Simulation summary

Crystal  Case  Functional  Remark  Result
single Pt atom on freestanding h-BN monolayer with a 21.8° tilt grain boundary of pentagon-heptagon (5-7) pairs containing B-B bonds  TS for passing through the sheet  r²SCAN+rVV10  -  z coordinate relative to the sheet's mid-plane 0.32 Å; Bader charge on the Pt atom -0.71 e; Hirshfeld moment on Pt 0.00 μB; net magnetic moment (spin) 0 μB; nearest-neighbor Pt–B distance 1.95 Å; nearest-neighbor Pt–N distance 1.97 Å
single In atom on free-standing monolayer 1H-TaS2 with one S of the top layer substituted by O  TS for passing through the sheet  rev-vdW-DF2  -  z coordinate relative to the sheet's mid-plane -2.02 Å; Bader charge on the In atom 1.03 e; Hirshfeld moment on In 0.00 μB; net magnetic moment (spin) 0 μB; nearest-neighbor In–S distance 2.35 Å; nearest-neighbor In–Ta distance 3.01 Å
Zn/1H-WSe2 monolayer with one upper-face Se monovacancy (one Zn atom, no substrate)  relaxed adsorption geometry, approach from above  r²SCAN+rVV10  this method missed its lab check  z coordinate relative to the sheet's mid-plane 3.77 Å
one Ne atom on free-standing monolayer 1T-HfS2 with one S vacancy in the upper face  in its physisorption well on the upper side  r²SCAN+rVV10  -  height above the sheet's mid-plane 2.12 Å; in-plane offset d_∥ relative to the defect center 0.00 Å; Ne Bader charge -0.03 e; d_min(guest Ne–sheet Hf) 3.34 Å; largest sheet-atom displacement 0.01 Å; net spin moment 0.00 μB